First-principles data

formula	system	functional	remark	shift in the average binding-energy separation (O 1s minus In 3d) with respect to crystalline In<sub>2</sub>O<sub>3</sub> [eV]	shift in the average binding-energy separation (O 1s minus Zn 2p) with respect to crystalline ZnO [eV]
amorphous InZnO_x (In/Zn = 1/1)	defect-free, quenched sample 7	r²SCAN ΔSCF	such values missed their lab check; a learned potential made the glass	-0.10	-0.48